DFT results

reaction C2H6* → 2 CH3* on Si-terminated hexagonal MoSi2(10-11) by harmonic transition-state theory on r2SCAN+rVV10//rev-vdW-DF2 (remark: the same calculation in rev-vdW-DF2 missed its lab check on barriers; only an estimate, as no saddle converged) -> log10 k$_f$(200 °C) in s⁻¹ -12.0, log10 k$_f$(300 °C) in s⁻¹ -7.7, log10 k$_f$(400 °C) in s⁻¹ -4.7, lg(k$_{rev}$/s⁻¹) at 300 °C, site-normalised, unit coverages -13.7, log10 of the reactive sticking coefficient at 300 °C -19.6
InAs (space group #216), [110] tensile deformation with full transverse and shear relaxation by r2SCAN meta-GGA -> transverse strain ε_[001] under an applied tensile strain of 1% -0.5 %, transverse strain ε_[001] under an applied tensile strain of 2.5% -1.4 %, transverse strain ε_[001] under an applied tensile strain of 5% -2.8 %, transverse strain ε_[001] under an applied tensile strain of 7.5% -4.4 %, transverse strain ε_[001] under an applied tensile strain of 10% -5.9 %, transverse strain ε_[001] under an applied tensile strain of 12.5% -7.6 %
(La, Na) co-doped Ruddlesden-Popper Sr$_3$Ti$_2$O$_7$ (2 La and 2 Na on Sr sites per 2 formula units), lowest arrangement found, stress-free, space group Cc by r2SCAN+rVV10 (remark: not checked against measurements) -> average Ti bond length 1.930 angstrom, minimum Ti bond distance d$_{min}$ 1.772 angstrom, ECoN(Ti) 5.6, maximum Ti displacement from the ideal position 0.25 angstrom, maximum O displacement from the ideal position 0.35 angstrom
clean W(110) single-crystal surface, ordered monolayer of the phosphonic acid C6H6F9O3P (R-PO(OH)2 → RPO3H* + ½ H2, R = 1H,1H,2H,2H-perfluorohexyl), areal density 3.54 nm⁻², 1-molecule supercell by BEEF-vdW on rev-vdW-DF2 geometries (remark: this kind of calculation missed its lab check; such changes were mostly too negative) -> coating-induced work function change -0.88 eV
amorphous phase of In-Ga-Zn-O with 2:1:1 cation stoichiometry, O atom (bonded to 4 In; 2.84 Å from the defect) at an O vacancy (charge 0; the missing O was bonded to 2 In and 2 Zn; nearest metals Zn at 1.6 Å, In at 1.9 Å, In at 2.2 Å, Zn at 2.4 Å and In at 3.5 Å) by r2SCAN meta-GGA (remark: not checked against measurements; a learned potential made the glass; with the core hole its sign may differ) -> initial-state O 1s core-level binding energy shift relative to the O average in the defect-free film 0.24 eV, change in the atom's initial-state O 1s binding energy on introducing the defect 0.26 eV
monoclinic HfO$_2$ (space group #14), Mo$_\text{i}$ defect, spin-polarized, total moment 1 μB at charge state +3 and 2 μB at charge state +2, not the lowest-energy structure but a metastable one at charge state +2 by HSE06 hybrid DFT -> transition level ε(2+/3+) measured from the VBM 3.18 eV, transition level ε(2+/3+) measured down from the CBM 2.54 eV
α-Al2O3 (space group R-3c), interstitial Ta by r2SCAN with HSE06 band edges (remark: a lower state may be missing; the guest may have taken a host atom's site) -> most positive stable charge 5 e
a-SiO$_2$ with a surface OH coverage of 4.1 per nm², reaction [C2H3O2]* + Ru(tmm)(CO)3 → [C2H3O2]Ru(tmm)(CO)2* + CO (Ru(tmm)(CO)3 = tricarbonyl(trimethylenemethane)ruthenium) at a full inhibitor layer of acetic acid (bound by AcOH + OH* → C2H3O2* + H2O; 3.4 per nm²), 1.45 nm² periodic slab, gas held at 10 Pa by transition-state theory on HSE06-D3(BJ)//r2SCAN+rVV10 (remark: not checked against measurements; an unconfirmed saddle; one patch of a glass that a learned potential made; the slab has a lower form; with estimated vibrations) -> log10(net TOF / s⁻¹) at 150 °C, without competing reactions -16.8, log10(net TOF / s⁻¹) at 250 °C, without competing reactions -14.0, log10(net TOF / s⁻¹) at 350 °C, without competing reactions -12.0